DFT results

Crystal  System  Functional  Remark  Result
Si(100)-(2×1), with one H on each dimer atom  reaction Si-H* + BCl3 → Si-BCl2* + HCl (ligand exchange on a hydrogen-ended surface), 1.18 nm² cell  transition-state theory on ωB97M-V//r²SCAN+rVV10  not checked against measurements  log10 of the rate of crossing the barrier in s⁻¹ (from the gas at 1 Torr, per free site, 100 °C) -17.4; log10 of the rate of crossing the barrier in s⁻¹ (from the gas at 1 Torr, per free site, 200 °C) -13.3; log10 of the rate of crossing the barrier in s⁻¹ (from the gas at 1 Torr, per free site, 300 °C) -10.6; log10 of the rate of crossing the barrier in s⁻¹ (from the gas at 1 Torr, per free site, 400 °C) -8.7; log10 of the rate constant of crossing the barrier in s⁻¹ (from the adsorbed state, 100 °C) -10.5; log10 of the rate constant of crossing the barrier in s⁻¹ (from the adsorbed state, 200 °C) -5.7
α-cristobalite SiO2(101) with 4.9 F per nm²  etch step (*O)3SiF + FNO(g) → (*O)2SiF2 + *ONO (FNO breaking the Si-O back bond), 1.63 nm² cell  transition-state theory on RPBE//r²SCAN+rVV10  r2SCAN+rVV10 missed its lab check on barriers; a lower path may exist  log10 of the rate of crossing the barrier in s⁻¹ (from the gas at 1 Torr, per free site, 25 °C) -18.7; log10 of the rate of crossing the barrier in s⁻¹ (from the gas at 1 Torr, per free site, 250 °C) -10.1; log10 of the rate of crossing the barrier in s⁻¹ (from the gas at 1 Torr, per free site, 600 °C) -5.4
β-Si<sub>3</sub>N<sub>4</sub>(0001) surface with 6.0 NH<sub>2</sub>/nm² and 6.0 NH/nm²  reaction Hf-N-H* + SiH2I2 → Hf-N-SiH2I* + HI (next cycle's ligand exchange; following N-H* + HfCl4 → N-HfCl3* + HCl and then N-HfCl3* + NH3 → N-HfCl2(NH2)* + HCl and then N-HfCl2(NH2)* + NH3 → N-HfCl(NH2)2* + HCl and then N-HfCl(NH2)2* + NH3 → N-Hf(NH2)3* + HCl; the grafted Hf is bonded to one N and two NH2 of the surface), 1.50 nm² cell  transition-state theory on RPBE//r²SCAN+rVV10  r2SCAN+rVV10 missed its lab check on barriers; a higher saddle may lie on the way  log10 of the rate of crossing the barrier in s⁻¹ (from the gas at 1 Torr, per free site, 400 °C) -3.7; log10 of the rate constant of crossing the barrier in s⁻¹ (from the adsorbed state, 100 °C) -2.6; log10 of the rate constant of crossing the barrier in s⁻¹ (from the adsorbed state, 200 °C) 0.6; log10 of the rate constant of crossing the barrier in s⁻¹ (from the adsorbed state, 300 °C) 2.8; log10 of the rate constant of crossing the barrier in s⁻¹ (from the adsorbed state, 400 °C) 4.2
Si<sub>0.5</sub>Ge<sub>0.5</sub>(100)-(2×1) slab with every dimer atom bonded to a single H  etch step (*Ge)(*GeH)(*Si)SiH + H2O(g) → (*Ge)(*GeH)(*Si)Si(OH) + H2(g) (H2O replacing H), at a site where one Si atom starts bonded to H at 1.49, Si at 2.36, Ge at 2.40, Ge at 2.45 Å, 1.22 nm² cell  transition-state theory on r²SCAN+rVV10  this method missed its lab check on barriers; one random arrangement of the alloy  log10 of the rate of crossing the barrier in s⁻¹ (from the gas at 1 Torr, per free site, 25 °C) -18.5; log10 of the rate of crossing the barrier in s⁻¹ (from the gas at 1 Torr, per free site, 250 °C) -9.4; log10 of the rate of crossing the barrier in s⁻¹ (from the gas at 1 Torr, per free site, 600 °C) -4.4; log10 of the rate constant of crossing the barrier in s⁻¹ (from the adsorbed state, 25 °C) -12.6; log10 of the rate constant of crossing the barrier in s⁻¹ (from the adsorbed state, 250 °C) -2.2
clean Ge(001)-(2×1) surface  reaction SiH2Cl2(g) → SiHCl2* + H* (dissociative adsorption; SiHCl2 goes to the P atom and H to the Ge atom) at the two atoms of one dimer (bare Ge and bare P), 2.56 nm² cell  transition-state theory on RPBE//r²SCAN+rVV10  r2SCAN+rVV10 missed its lab check on barriers  log10 of the rate of crossing the barrier in s⁻¹ (from the gas at 1 Torr, per free site, 300 °C) -4.0; log10 of the rate of crossing the barrier in s⁻¹ (from the gas at 1 Torr, per free site, 400 °C) -3.3; log10 of the rate of crossing the barrier in s⁻¹ (from the gas at 1 Torr, per free site, 500 °C) -2.8
clean adatom-covered Ge(111)-(2×2) surface  reaction SiHCl3(g) → SiHCl2* + Cl* (dissociative adsorption; SiHCl2 goes to the Ge adatom and Cl to the Ge rest atom) at an adatom and the nearest rest atom (bare Ge and bare Ge), 1.66 nm² cell  transition-state theory on HSE06-D3(BJ)//r²SCAN+rVV10  r2SCAN+rVV10 missed its lab check on barriers  log10 of the rate of crossing the barrier in s⁻¹ (from the gas at 1 Torr, per free site, 300 °C) -5.7; log10 of the rate of crossing the barrier in s⁻¹ (from the gas at 1 Torr, per free site, 400 °C) -4.6; log10 of the rate of crossing the barrier in s⁻¹ (from the gas at 1 Torr, per free site, 500 °C) -3.7; log10 of the rate constant of crossing the barrier in s⁻¹ (from the adsorbed state, 300 °C) 0.2; log10 of the rate constant of crossing the barrier in s⁻¹ (from the adsorbed state, 400 °C) 1.9; log10 of the rate constant of crossing the barrier in s⁻¹ (from the adsorbed state, 500 °C) 3.3